DFT results

potassium niobium selenide KNbSe2 (P2_1/m); r2SCAN+rVV10; net magnetic moment μ 0.00 μB/atom
silver niobium sulfide Ag2Nb2S5 (Cmcm); r2SCAN+rVV10; V/N 20.0 A^3/atom
yttrium ruthenium oxide YRuO4 (P2_1/c); r2SCAN; E_form -2.30 eV/atom
aluminum nitride Al2N (P3m1); r2SCAN; density 2.90 g/cm³; ΔE vs. competing phases 126 meV per atom; atomization energy per atom 4.95 eV/atom; DOS(EF) 0.19 per eV per atom
manganese aluminum arsenide Mn3AlAs3 (P4_2/mnm); r2SCAN+rVV10; density 4.73 g/cm³; ΔE vs. competing phases 66 meV per atom; atomization energy per atom 3.73 eV/atom
scandium aluminum titanium oxide ScAlTiO5 (P-1); r2SCAN; calculated electronic band gap 3.50 eV
Li3NbO4 (C2/m); HSE06; calculated smallest valence-to-conduction band separation at the same k-point 5.48 eV
Sc4CS4 (C2/m); r2SCAN; calculated electronic band gap 0.60 eV
strontium yttrium tin nitride Sr2YSnN3 (C2/m); r2SCAN; E_form -1.01 eV/atom
Hf-Nb compound Hf5Nb3 (R-3m); r2SCAN; V/N 20.6 A^3/atom
terbium technetium oxide Tb2Tc2O7 (Fd-3m); r2SCAN; V/N 12.2 A^3/atom
LiNb4O5 (Pmmn), no spin; r2SCAN; density 6.92 g/cm³; atomization energy per atom 6.33 eV/atom; DOS(EF) 0.226 per eV per atom
Pt2GaSe5F (Pnma); r2SCAN+rVV10; density 7.85 g/cm³; ΔE vs. competing phases 48 meV per atom; atomization energy per atom 4.11 eV/atom
nickel vanadium fluoride NiVF4 (P2_12_12); r2SCAN+U; density 4.43 g/cm³; ΔE vs. competing phases 64 meV per atom
potassium niobium selenide K2NbSe3 (P6_3/mcm); r2SCAN+rVV10; V/N 27.1 A^3/atom
calcium iron arsenide CaFeAs2 (P2_1/m); r2SCAN; G 41 GPa; elastic modulus 100 GPa
iron(IV) fluoride (I4_1md); HSE06; calculated smallest valence-to-conduction band separation at the same k-point 3.75 eV; density 3.41 g/cm³
Co-Ga compound Co5Ga6 (Immm); r2SCAN (remark: not an altermagnet); current spin polarization P (maximized over direction) 0.00 %; maximum altermagnetic spin splitting 0.00 eV; average altermagnetic (AM) splitting of opposite-spin bands 0.000 eV
Cs-Rb-Pb-Sn compound CsRbPbSn (C2/c); HSE06; calculated smallest valence-to-conduction band separation at the same k-point 1.19 eV
Ag3SbS4(001) slab (I-42m); r2SCAN+rVV10 (remark: may be polar); surface energy γ 0.74 J/m^2
magnesium aluminum zirconium nitride MgAl2ZrN4 (Pc); AFQMC on cohesion (with the RPA's size correction); cohesive energy from auxiliary-field quantum Monte Carlo 5.78 eV/atom; correlation share of E_coh 37 %
Mg2Cd4Ge3 (Immm); r2SCAN+rVV10; G 28 GPa; elastic modulus 73 GPa
hafnium technetium antimonide HfTcSb (F-43m); r2SCAN; bulk modulus 143 GPa
aluminum molybdenum telluride Al2MoTe4 (P2_1/m); r2SCAN+rVV10; E_form -0.40 eV/atom